Compound  Symmetry  System  Theory  Remark  Result
CaCu5  F-43m, cubic  on the lattice of LaCu5  DFT (r2SCAN)  -  electronic density of states near the Fermi level (within about 0.2 eV) 0.471 states/eV per atom; Drude plasma energy ħω_p averaged over directions 5.190 eV
K3MgCuBiO6  C2  -  PET-OMat-S (machine-learned potential)  -  average volume per atom 14.3 Å³ per atom
CsAgBr2  R-3m, rhombohedral  -  PBEsol+D3(BJ)  without LO-TO splitting  highest-frequency Γ mode without LO–TO splitting 131 cm^-1
Co3PtN  Pm-3m  -  hybrid DFT (HSE06)  -  net spin moment 1.23 μ_B/atom
Al2Ga2P2NSb  Pmm2, orthorhombic  -  DFT-PBEsol  -  bulk modulus B0 76 GPa
ordered IrGa0.75Al0.25  P4/mmm, tetragonal  -  DFT-PBEsol  -  E_f -0.53 eV per atom
SnZn4Se5  Imm2  +1% biaxial strain in the (001) plane  DFT-PBEsol  -  wavenumber of the lowest-lying optical phonon at the Brillouin zone centre (negative if imaginary) 20.57 cm^-1
InMnSn  P4/nmm, tetragonal  -  DFT-PBEsol  -  elastic constant C33 160.1 GPa; elastic constant C44 37.00 GPa; highest spin moment of any atom 3.044 Bohr magnetons; Poisson's ratio (Hill) 0.246; aggregate compressional wave velocity VP 3.797 km/s; polycrystalline shear wave velocity 2.203 km/s
RuAl2  Fddd, orthorhombic  -3% biaxial strain in the (001) plane  PET-MAD-S 1.6 (machine-learned potential)  -  strain energy per atom 28.54 meV per atom; average in-plane stress (tensile positive) -11.99 GPa
Sr4Ag2N  I4/mmm, tetragonal  -  HISS  -  electronic density of states near the Fermi level (within about 0.2 eV) 0.393 states/eV per atom
Sc6Al2O  Fm-3m, cubic  -  DFT-PBEsol  -  E_f -0.95 eV per atom
LiTaRuPb  F-43m  -  WC  -  effective mass of electrons 0.49 m_e
CsRbYInO4  P2/m, monoclinic  -  SevenNet-0 (machine-learned potential)  -  wavenumber of the lowest-lying optical phonon at the Brillouin zone centre (negative if imaginary) 53.25 cm^-1
TiNiGa  P-62m, hexagonal  -  MACE-MPA-0 (machine-learned potential)  -  E_f -0.54 eV per atom
MgZn4S4Se  R3m, rhombohedral  +2% biaxial strain in the (0001) plane  LC-ωPBE  -  calculated bandgap 7.55 eV
ZnHfF6  R-3, rhombohedral  -  HSE06+BSE  -  EB of the lowest-lying direct exciton 2.895 eV; lowest dipole-allowed exciton energy 7.345 eV; refractive index at λ = 589 nm from the Bethe–Salpeter equation 1.555